{"formula": "orthorhombic H2HgSiO4", "sg": "Pmc2_1, orthorhombic", "xc": "DFT-r2SCAN", "lattice constant a [Å]": 2.865, "lattice constant b [Å]": 4.748, "lattice constant c [Å]": 10.63, "density [g/cm³]": 6.766, "mean distance to the nearest neighbour [Å]": 1.414}
{"formula": "tetragonal Fe7CoMnNi5", "sg": "P4mm, tetragonal", "xc": "DFT-PBEsol", "remark": "doubtful", "lattice constant a [Å]": 2.459, "lattice constant c [Å]": 24.67, "density [g/cm³]": 8.888, "mean distance to the nearest neighbour [Å]": 2.456}
{"formula": "cubic MgLiSn", "sg": "F-43m, cubic", "case": "uniaxially strained by +1% along [111]", "xc": "DFT-PBEsol", "lattice constant a [Å]": 6.354, "density [g/cm³]": 3.884, "mean distance to the nearest neighbour [Å]": 2.748, "shortest distance from Li to its first shell of neighbours [Å]": 2.747, "longest distance from Li to its first shell of neighbours [Å]": 2.763, "mean transverse strain [%]": -0.255}
{"formula": "orthorhombic Si8CGe7", "sg": "Amm2, orthorhombic", "case": "uniaxially strained by -1% along [100]", "xc": "DFT-r2SCAN", "lattice constant a [Å]": 3.783, "lattice constant b [Å]": 15.25, "lattice constant c [Å]": 10.82, "density [g/cm³]": 3.964, "mean distance to the nearest neighbour [Å]": 2.267, "shortest distance from Si to its first shell of neighbours [Å]": 1.946}
{"formula": "orthorhombic In3GaTe2Se2", "sg": "F222, orthorhombic", "xc": "DFT-r2SCAN", "lattice constant a [Å]": 7.025, "lattice constant b [Å]": 11.59, "lattice constant c [Å]": 11.79, "density [g/cm³]": 5.726, "mean distance to the nearest neighbour [Å]": 2.890, "shortest distance from Ga to its first shell of neighbours [Å]": 3.481}
{"formula": "In2AlSbAs2", "sg": "P3m1", "case": "+0.8% biaxial strain in the (0001) plane", "xc": "DFT-PBEsol", "lattice constant a [Å]": 4.345, "lattice constant c [Å]": 10.54, "density [g/cm³]": 5.090, "mean distance to the nearest neighbour [Å]": 2.590, "shortest distance from As to its first shell of neighbours [Å]": 2.456, "longest distance from As to its first shell of neighbours [Å]": 2.652}
{"formula": "WMo2VSe8", "sg": "P-6m2", "xc": "PBE+D3(BJ)", "lattice constant a [Å]": 3.281, "lattice constant c [Å]": 25.25, "density [g/cm³]": 7.469, "mean distance to the nearest neighbour [Å]": 2.516}
{"formula": "rhombohedral InScAsCl", "sg": "R3m, rhombohedral", "xc": "rev-vdW-DF2", "lattice constant a [Å]": 4.061, "lattice constant c [Å]": 24.62, "density [g/cm³]": 3.828, "mean distance to the nearest neighbour [Å]": 2.634, "shortest distance from As to its first shell of neighbours [Å]": 2.640, "longest distance from As to its first shell of neighbours [Å]": 2.640}